Calculated properties

Compound	Space group	System	Functional	Remark	Result
ZnTe	F4̄3m, No. 216	Zn-site Bi (BiZn), using elemental reference phases for the atomic chemical potentials	rev-vdW-DF2 with HSE06 band edges	not checked against measurements	defect formation energy at mid-gap 2.20 eV; lowest-formation-energy charge state at midgap 1 e
diamond cubic Si	Fd-3m	Bi on Si's site next to S on Si's site, charge 0, Cs but nearly C3v symmetry, atom: the defect's S, with 3 Si as neighbours	DFT-r2SCAN	a nearby empty level may soften the modes too much	single-atom spring constant k_max along the stiffest direction with all other atoms clamped 9.21 eV/Å²; on-site force constant along the intermediate principal axis (all other atoms fixed) 6.04 eV/Å²; on-site IFC (softest axis, other atoms fixed) 4.14 eV/Å²
adsorbate-free Ru(0001)	-	band of the C-C stretch of CH bonded to two C and two Ru (mixed with the bend of CH bonded to two C and Ru; the higher in wavenumber of 2 such; one mode per cell) at the reacting site after the step RuCp2 → C10H9Ru* + H* (RuCp2 dissociates at a C-H bond of a ring), cell area 1.0 nm²	DFT-PBEsol	not checked against measurements; the product may have lower forms	absolute IR intensity A per cell (E-field perpendicular to the surface) 0.0 km/mol
MgZnSe2	P-4m2	Ta on Zn's site, an ordered alloy	r2SCAN+rVV10 with HSE06 band edges	a charge may not be stable	minimum stable charge state -1 e
dissociation of adsorbed IrCl(CO)₃ into adsorbed Ir(CO)₃ and Cl on NH-precovered Ir(111) (5.8 NH per nm²)	-	surface cell area 1.03 nm²	harmonic transition-state theory on RPBE//rev-vdW-DF2	a bond is so stretched that an adsorbate may be little more than its pieces; the layer rearranges into a higher form than its reference, and a lower one may exist; the saddle has no imaginary mode on a rigid slab; may be too fast, as any rise to the separated fragments isn't counted	200 °C forward rate constant, log10(k/s⁻¹) 8.8; 300 °C forward rate constant, log10(k/s⁻¹) 9.5; 400 °C forward rate constant, log10(k/s⁻¹) 10.0
amorphous Ga2O3	-	O atom (bonded to 3 Ga; 2.91 Å from the defect) at an O vacancy (charge 0; the missing O was bonded to 3 Ga; nearest metals Ga at 1.6 Å, Ga at 1.7 Å, Ga at 1.8 Å, Ga at 3.2 Å and Ga at 3.4 Å)	HSE06 on r2SCAN geometries	such values missed their lab check; a learned potential made the glass	NQCC C_Q for ¹⁷O 5.81 MHz
argutite (GeO₂)	-	Ge-site Ru (RuGe), charge 0, spin 1, about D2h symmetry, nucleus: O with 2 Ge at 1.86 to 1.90 Å and 1 Ru at 1.95 Å, 1.95 Å from the atom with the most spin, mean of 4 alike	r2SCAN on HSE06 geometries	-	quadrupolar coupling constant χ of oxygen-17 6.23 MHz; net spin within the atom's Voronoi cell 0.085 electrons
amorphous In-Ga-O with In:Ga = 2:1	-	O atom (bonded to 2 In and 2 Ga; 3.57 Å from the defect) at an O vacancy (charge +2; the missing O was bonded to 2 In and 1 Ga; nearest metals Ga at 2.0 Å, In at 2.2 Å, In at 2.6 Å, In at 3.0 Å and Ga at 3.4 Å)	HSE06 on r2SCAN geometries	such values missed their lab check; a learned potential made the glass	NQCC C_Q for ¹⁷O 3.09 MHz
B1 MgO	-	B–vacancy complex (BMg–VO), charge 0, spin 1/2, about Cs symmetry, nucleus: O with 6 Mg at 2.05 to 2.12 Å, 4.18 Å from the atom with the most spin, mean of 2 alike	DD-PBE0 on HSE06 geometries	-	¹⁷O isotropic hyperfine coupling constant -21.9 MHz; electron–nuclear dipolar coupling constant T for ¹⁷O (A∥ = A_iso + 2T) -2.27 MHz; quadrupolar coupling constant χ of oxygen-17 -0.14 MHz; net spin within the atom's Voronoi cell 0.017 electrons
4H-SiC	P63mc	F on C's site next to vanadium (V, which isn't a vacancy) on Si's site, 4H polytype, charge +1, spin 3/2, on the hexagonal site of C and the quasi-cubic site of Si, about C1 symmetry, nucleus: V with 3 C at 2.00 to 2.04 Å and 1 F at 2.05 Å, part of the defect and with the most spin	r2SCAN on HSE06 geometries	this charge is never the stable one; a state with opposed spins is lower; the ground state is unsure	net spin within the atom's Voronoi cell 1.955 electrons
w-InN	-	N-site C (CN), charge state 0, 1 unpaired electron, defect density 1e20 cm⁻³, isotropic average	r2SCAN + T-matrix and Boltzmann transport	this method missed its lab check; leaves out scattering by the defect's spin or reorientation; rough, as its electronic state depends on the k-points; sensitive to a small gap between the defect's levels	κ_lat at 300 K with the defects modeled as pure mass disorder 117 W/m-K; lattice thermal conductivity at 300 K with defect scattering from force-constant changes only 56.3 W/m-K
amorphous In-Ga-Zn oxide (In:Ga:Zn = 4:2:3)	-	In atom (bonded to 5 O; to 6 O without the defect; 2.45 Å from the defect) at an O vacancy (charge +2; the missing O was bonded to 4 In; nearest metals In at 2.3 Å, In at 2.5 Å, In at 2.6 Å, Zn at 3.2 Å and In at 3.4 Å)	DFT-r2SCAN	not checked against measurements; a learned potential made the glass; without the cell's charged background, about 0.2 eV higher per unit of positive charge; with the core hole its sign may differ	In 1s XPS binding energy shift (initial-state approximation) referenced to the mean of all In sites in the defect-free film 0.20 eV; defect-induced initial-state shift in the In 1s binding energy of the same atom 0.10 eV
AlSb (space group F-43m) doped with C to 1.1×10²¹ cm⁻³ (6.25% substitution of Sb)	-	periodically repeated neutral impurity, at the pure host's r2SCAN+rVV10 lattice constants, SOC not included	HSE06 on r2SCAN geometries	not checked against measurements	distance of EF below the VB edge 0.215 eV; energy difference between the conduction band edge and the Fermi level (Ec − EF) 1.804 eV
O interstitial in an amorphous In-Zn mixed oxide (In:Zn = 1:1 by moles of metal)	-	averaged across sites	HSE06 (relaxed in HSE06)	a learned potential made the glass; not checked against measurements, and a related check on crystals missed	E(0/2-) - E_VBM 1.44 eV
the gas-phase protolysis SiF3OH + H2O → SiF2(OH)2 + HF	-	-	ωB97M-V//ωB97X-D3(BJ)	-	298 K reaction enthalpy 33.0 kJ mol⁻¹; reaction Gibbs energy ΔrG at 100 °C and 1 bar 33.1 kJ mol⁻¹; reaction Gibbs energy ΔrG at 200 °C and 1 bar 33.0 kJ mol⁻¹; reaction Gibbs energy ΔrG at 300 °C and 1 bar 32.6 kJ mol⁻¹; reaction Gibbs energy ΔrG at 400 °C and 1 bar 32.2 kJ mol⁻¹
fluorinated monoclinic HfO2(-111), with 18.3 F per nm²	-	reaction Hf* + 4 F* + 2 H(Me2amd)(g) → Hf vacancy + HfF2(Me2amd)2(g) + 2 HF(g) (Me2amd = N,N'-dimethylacetamidinate) at a top Hf atom (originally bonded to 6 F; already out on the surface, 6.3 Å from its lattice site), in a rebuilt form of the surface, 1.31 nm² cell	ωB97M-V//r2SCAN+rVV10	r2SCAN+rVV10 missed its lab check on which materials etch; the surface has many rebuilt forms, and lower ones may exist; the surface is metastable, as it has a lower form	overall ΔE per removed atom 3.11 eV